First-principles data

PBEsol predicts that the (11-20) surface of ordered In0.6Ga0.2Al0.2As (space group R3m, #160) (6.3 Å thick film) has an avg. NN distance rNN of 2.520 angstrom, a distance between the top and bottom atomic planes of the slab of 4.865 angstrom and a shortest nearest-neighbor distance of 2.429 angstrom.
r2SCAN gives the (11-20) surface of C2SiTa (space group R3m, #160) (6.4 Å thick film) an ionization potential of 4.35 eV.
PBE predicts that CGeSiSn (space group Pmm2, #25) has a calculated Eg of 0.00 eV.
PBE predicts that Wells' salt (AuCl3Cs) has a lattice constant a of 7.623 angstrom and a length of lattice vector c of 11.29 angstrom. In the lab, it shows a = 7.49, c = 10.87 Å (tetragonal perovskite superlattice).
LDA predicts that the (010) surface of Cu3In2O6Sc (space group C2/m, #12) (14.8 Å thick film) has an EA of 4.13 eV.
LDA predicts that the (001) surface of rock-salt cesium chloride (3.5 Å thick film) has an EA of 1.30 eV.
PBEsol gives AsB3Sb2 (space group Imm2, #44) a calculated min. direct gap of 1.197 eV.
PBE gives the (11-20) surface of Ta2Nb2CN3 (space group P3m1) (6.0 Å film) an avg. NN distance rNN of 2.108 angstrom, a distance between the top and bottom atomic planes of the slab of 4.330 angstrom and a shortest nearest-neighbor distance of 2.025 angstrom.
PBE gives the (10-11) surface of RhRu2 (space group P-3m1, #164) (11.0 Å thick film) a WF of 4.64 eV.
HSE06 predicts that the (11-20) surface of ordered Ga0.2Al0.8P0.8As0.2 (space group R3m, #160) (7.8 Å thick film) has a calculated min. direct gap of 2.273 eV.
BLYP gives CdPbTe2 (space group R-3m, #166) (remark: doubtful: it includes the strain energy of another functional's geometry) a formation energy from the elements of -0.33 eV/atom.
PBEsol gives Al3BN4 (space group Cm, #8) (remark: doubtful: the cell and its end members may not have kept one structure) an energy of mixing ΔE_mix (reference states: BN and AlN, both in space group P63mc) of 233.4 meV/atom.